DFT results

At the r2SCAN+rVV10 level, W(NtBu)2(NMe2)2 adsorbed on bare bixbyite In2O3(111) (coverage 0.56 × 10¹⁴ cm⁻², molecular state) shows a shortest bond from adsorbate N to surface In of 2.31 Å, a shortest bond from adsorbate W to surface O of 2.21 Å, a largest change in W-N bond length on adsorption of 0.166 Å, a largest change in C-N bond length on adsorption of 0.024 Å and a largest change in C-H bond length on adsorption of -0.012 Å. At the r2SCAN+rVV10 level, SiH3(NMe2) adsorbed on bare In0.5Ga0.5As(110) (coverage 0.69 per nm², intact) (remark: the alloy is an ordered stand-in) shows a shortest bond from adsorbate N to surface In of 2.41 Å, a largest change in Si-N bond length on adsorption of 0.071 Å, a largest change in C-N bond length on adsorption of 0.032 Å and a largest change in Si-H bond length on adsorption of -0.016 Å. At the r2SCAN+rVV10 level, atomic N adsorbed on bare InP(110) (coverage 0.68 per nm²) (remark: a bond of the surface opens) shows a shortest bond from adsorbate N to surface In of 2.11 Å and a shortest bond from adsorbate N to surface P of 1.65 Å.